{"formula": "AgLiGe2", "sg": "P-6m2, No. 187", "xc": "MACE-MPA-0 (machine-learned potential)", "lowest optical phonon at the zone centre (negative if imaginary) [cm⁻¹]": -40.00}
{"formula": "Bi2Pb5O2", "sg": "P4/mmm, No. 123", "xc": "SevenNet-0 (machine-learned potential)", "remark": "doubtful: it relaxed to a cell whose proportions differ from the given one's by over 8%", "lowest optical phonon at the zone centre (negative if imaginary) [cm⁻¹]": -110.3}
{"formula": "PtTaHf2Si4", "sg": "Pmm2, No. 25", "xc": "MACE-MPA-0 (machine-learned potential)", "remark": "doubtful: it relaxed to a cell whose proportions differ from the given one's by over 8%", "lowest optical phonon at the zone centre (negative if imaginary) [cm⁻¹]": -35.89}
{"formula": "Mg2AlNbO6", "sg": "Fm-3m", "xc": "SevenNet-l3i5 (machine-learned potential)", "lowest optical phonon at the zone centre (negative if imaginary) [cm⁻¹]": -313.8}